DFT results

Pt2RhMn (P4/mmm, #123) / DFT-r2SCAN / optical absorption per unit volume of a small spherical particle in water between 400 and 700 nm: 12 μm²/μm³ / optical absorption per unit volume of a small spherical particle in water between 700 and 1350 nm: 3.3 μm²/μm³
ZrSc2 (Cmcm, #63) / DFT-r2SCAN / number of 3d electrons per scandium atom in filled states: 1.8 / centroid of the occupied Sc 3d PDOS (E_F = 0): -0.92 eV / number of 4d electrons per zirconium atom in filled states: 3.3 / centroid of the occupied Zr 4d PDOS (E_F = 0): -1.03 eV
InPd2Sr2 (C2/c, #15) / DFT-r2SCAN / real part of the dielectric constant at a wavelength of 633 nm: -7.1 / absorptive part ε_2 of the complex permittivity for 633 nm light: 13
Sc3MgY3Se8 (R-3m, #166) / DFT-r2SCAN / calculated band gap: 0.0 eV
LaPt2In (P63/mmc) / DFT-r2SCAN / C11: 172 GPa / C12: 107 GPa / C13: 72.8 GPa / C33: 129 GPa / C44: 37.5 GPa
IrCo3Fe4 (P4/mmm, #123) / DFT-r2SCAN / shortest Fe–Co bond length: 2.47 Å / shortest Fe–Ir bond length: 2.53 Å
Ga5Ru3Sc2 (C2/c, #15) / DFT-r2SCAN / number of 4p electrons per gallium atom in filled states: 2.1 / centroid of the occupied Ga 4p PDOS (E_F = 0): -3.40 eV
Co2La3CaO8 (Cm, #8) / r2SCAN+U / C46: 1.7 GPa
Pd2BaAsP (I4/mmm, #139) / DFT-r2SCAN / Fermi-level density of states: 0.32 per eV per atom
LaGaO3 (Pm-3m) / DFT-r2SCAN / electron DOS effective mass: 1.0 m₀ / effective density of states at the conduction band edge at 300 K: 2.6e+19 cm^-3 / gap to the next-higher conduction band: 0.00 eV / valence-band hole effective mass: 1.6 m₀ / density-of-states mass m_d* for holes: 12 m₀ / valence-band effective DOS at 300 K: 1e+21 cm^-3
Ba6Sb2I3Br (C2/m, #12) / r2SCAN+rVV10 / formation enthalpy: -1.7 eV atom⁻¹
FeCaGe2O6 (P21/c, #14) / DFT-HSE06 / calculated smallest direct gap: 2.30 eV
Rh2Ni3 (I4/mmm, #139) / DFT-r2SCAN / average interband contribution to Im(ε) in the 800–2500 nm range: 53
SrS2O6 (R3, #146) / DFT-HSE06 / calculated smallest direct gap: 7.24 eV / calculated electronic band gap E_g with SOC included: 6.93 eV
Re2EuO8 (P-3m1, #164) / r2SCAN+rVV10 / magnitude of e²qQ/h at the Re site: 593 MHz / highest nuclear quadrupole resonance frequency of rhenium: 178 MHz
GaInAg2Te4 (I-4, #82) / r2SCAN+rVV10 / number of 4d electrons per silver atom in filled states: 9.9 / centroid of the occupied Ag 4d PDOS (E_VBM = 0): -3.91 eV / number of 5s electrons per indium atom in filled states: 1.1 / centroid of the occupied In 5s PDOS (E_VBM = 0): -6.24 eV / number of 5p electrons per indium atom in filled states: 1.7 / number of 4s electrons per gallium atom in filled states: 1.2
NiS2O8 (C2/m, #12) / r2SCAN+U+rVV10 / shortest S–O bond length: 1.42 Å / shortest Ni–O bond length: 1.90 Å
Sn3Au4AgBa2 (P-4m2, #115) / DFT-r2SCAN / real part of the dielectric constant at a wavelength of 633 nm: -0.66 / absorptive part ε_2 of the complex permittivity for 633 nm light: 21
ZnPt6Ti (P4/mmm, #123) / DFT-r2SCAN / interband contribution to ε_2 at 3 eV: 21 / interband contribution to ε_2 at 5 eV: 5.7
Y4BiPSe2 (P2/m) / r2SCAN+rVV10 / shear modulus μ: 48.7 GPa / modulus of elasticity: 121 GPa / negative ratio of transverse to axial strain: 0.24 / crystal density: 6.18 g/cm3 / inverse volume compressibility: 77.9 GPa / elastic anisotropy index Aᵁ: 0.90
Ti3La2O9 (P21, #4) / DFT-r2SCAN / mean La Bader volume: 19.0 Å^3 / mean Ti Bader volume: 7.8 Å^3 / mean O Bader volume: 15.1 Å^3
Na2CaNiF6 (P21/c) / r2SCAN+U / formation enthalpy: -3.1 eV atom⁻¹
Ag2Ta2(P2O7)3 (P63/m) / DFT-r2SCAN / number of 2p electrons per oxygen atom in filled states: 4.8 / centroid of the occupied O 2p PDOS (E_VBM = 0): -4.81 eV
Ir3SmB2 (P6/mmm, #191) / DFT-r2SCAN / interband contribution to ε_2 at 0.5 eV: 44 / interband contribution to ε_2 at 0.75 eV: 42 / interband contribution to ε_2 at 1 eV: 24 / interband contribution to ε_2 at 1.25 eV: 18 / interband contribution to ε_2 at 1.5 eV: 21 / interband contribution to ε_2 at 2 eV: 22
SnCuMn2Ge (Pmma, #51) / DFT-r2SCAN / EFG V_zz (Ge): 19.8 ×10²¹ V/m² / (V_xx − V_yy)/V_zz at the Ge site: 0.46 / magnitude of e²qQ/h at the Ge site: 93.9 MHz / highest nuclear quadrupole resonance frequency of germanium: 15.4 MHz
Ba2As6O11 (P-1) / DFT-r2SCAN / formation enthalpy: -1.8 eV atom⁻¹
IrFe4 (I4/m, #87) / DFT-r2SCAN / number of 3d electrons per iron atom in filled states: 6.7 / centroid of the occupied Fe 3d PDOS (E_F = 0): -2.64 eV / number of 5d electrons per iridium atom in filled states: 8.1 / centroid of the occupied Ir 5d PDOS (E_F = 0): -3.31 eV
InPd3Ca2Ge4 (P-4m2, #115) / DFT-r2SCAN / interband contribution to ε_2 at 0.5 eV: 76 / interband contribution to ε_2 at 0.75 eV: 39 / interband contribution to ε_2 at 1 eV: 25 / interband contribution to ε_2 at 1.25 eV: 20 / interband contribution to ε_2 at 1.5 eV: 16 / interband contribution to ε_2 at 2 eV: 9.7
TaRhO4 (I41md, #109) / DFT-r2SCAN / m_e* (∥ ab): 3.4 m₀ / electron mass parallel to the c-axis: 1.4 m₀
Hf2YN3 (P-3m1, #164) / DFT-r2SCAN / real part of the dielectric constant at a wavelength of 633 nm: -9.2 / absorptive part ε_2 of the complex permittivity for 633 nm light: 1.3
VAgAl (P4/nmm) / DFT-r2SCAN / nearest-neighbour V–V distance: 2.47 Å / shortest V–Al bond length: 2.68 Å / shortest Ag–Al bond length: 2.71 Å
K6RhF12 (P-1) / DFT-r2SCAN / formation enthalpy: -2.4 eV atom⁻¹